Calculations on carbon substituting for silicon with added hydrogen close to the interface of SiO2 with the (0001) and (000-1) faces of 4H-SiC (1.4 Å from the SiO2/4H-SiC(000-1) C-face interface (interface 2), on the 4H-SiC side) with HSE06 hybrid DFT (remark: one site in one model; shallow levels aren't counted; includes a wider rearrangement of the stack; its depth differs with its charge) yield a stable charge with the Fermi level at the VBM of 4H-SiC of 3 e and a stable charge with the Fermi level at the CBM of 4H-SiC of -1 e.